Calculated properties

compound, space group, system, theory, remark, result
Ca2Mg3Y, P4/mmm, "Cd substituting for Mg (14-fold site), 1 in 12", vdW-DF-cx, doubtful: it includes the strain energy of another functional's geometry, substitution energy -0.58 eV
NiAs-type TiSe, P63/mmc, "(11-20) surface, 6.7 Å film", v2-sregTM, -, calculated band gap 0.00 eV
Al4Pt4Ba, -, "(101)-oriented film, about 8 Å thick (on the ordered crystal's own axes)", hybrid DFT (HSE06), -, calculated band gap 0.00 eV
Ni5Pd2Fe, "Pbam, orthorhombic", -, DFT (r2SCAN), -, density of states within about 0.4 eV of the Fermi level 0.880 states/eV per atom; spin polarisation near the Fermi level -68.04 %; largest spin moment on one atom 3.228 μB
Al6NiRh5, "Immm, orthorhombic", -, DFT (PBEsol), "doubtful: the average over energy may be far from the value at the Fermi level itself, and can even change the other way", density of states within about 0.4 eV of the Fermi level 0.403 states/eV per atom
Sn4GeSSe9, Cm, "sheet, 2 layers", r2SCAN+D3(BJ), -, mean distance to the nearest neighbour 2.634 Å; height between the outermost atoms 9.418 Å; mean spacing of the layers 6.190 Å
SnRh8(001) surface, "I4/mmm, tetragonal", 7.7 Å film, DFT (PBEsol), -, surface energy 2.46 J/m²
GeSeTe, Pmm2, -, HSE06+D3(BJ), doubtful: it includes the strain energy of another functional's geometry, energy of formation -0.09 eV per atom
zinc tetracyanoborate (ZnB2C8N8), "P-3m1, trigonal", -, rev-vdW-DF2, -, calculated band gap 5.39 eV
Hf4NiAl, P4/mcc, "neutral Ni vacancy, 24-atom cell, from the pure elements", MACE-MPA-0 (machine-learned potential), -, defect formation energy 2.12 eV
Mg6ZnIn2, P-62m, "neutral Mg vacancy (12-fold site), 27-atom cell", DFT (r2SCAN), -, density of states within about 0.4 eV of the Fermi level 0.382 states/eV per atom
rock-salt indium phosphide, "Fm-3m, cubic", "W at the In position, 6.25% W", DFT (PBEsol), -, density of states within about 0.4 eV of the Fermi level 0.402 states/eV per atom
Sn5Pd2Mg4, "P2/m, monoclinic", -, hybrid DFT (HSE06), -, density of states within about 0.4 eV of the Fermi level 0.325 states/eV per atom
MoSeTe, Pnnm, "sheet, 1 layer", OFR2, -, ionization potential 5.02 eV
In2Sc4O(001) surface, "I4/mmm, tetragonal", 15.1 Å film, DFT (r2SCAN), -, calculated band gap 0.00 eV
OsPbBaO6, "P312, trigonal", "neutral native Ba interstitial, 27-atom cell, from the pure elements", DFT (PBEsol), doubtful: a reported test of magnetic order or of stability may not show what is said of it, defect formation energy -3.72 eV
ZnCd5Se5Te, "P1, triclinic", "As at the Se position (site 2 of 5), 1 in 10", hybrid DFT (HSE06), doubtful: it includes the strain energy of another functional's geometry, substitution energy 2.39 eV
MoNb5(110) surface, "P4/mmm, tetragonal", 4.6 Å film, SOGGA, -, calculated band gap 0.00 eV
pentacopper silicide (Cu5Si), "Cm, monoclinic", "Ge at the Si position, 1 in 6", SG4, -, density of states within about 0.4 eV of the Fermi level 0.295 states/eV per atom
BaCaSb, P4/nmm, "(100) surface, 9.9 Å film", DFT (LDA), -, work function 2.83 eV
Pd4ScAs2, "P42/mnm, tetragonal", -, PET-OMAD-S (machine-learned potential), -, shear modulus (Hill average) 21.09 GPa; Young's modulus (Hill average) 60.29 GPa; elastic constant C11 155.0 GPa; elastic constant C12 137.0 GPa; elastic constant C13 134.4 GPa; elastic constant C33 158.4 GPa
PtTa(101) surface, "P4/mmm, tetragonal", 13.8 Å film, DFT (r2SCAN), -, work function 4.87 eV
RhNaSe2, "R-3m, rhombohedral", "neutral Se antisite on the Rh site, 28-atom cell", r2SCAN+rVV10, -, calculated widest gap near the Fermi level 0.794 eV; calculated gap between filled and empty levels 0.000 eV
potassium hexaboride (KB6), "Pm-3m, cubic", "Cl at the B position, 1 in 24", DFT (r2SCAN), -, substitution energy 0.93 eV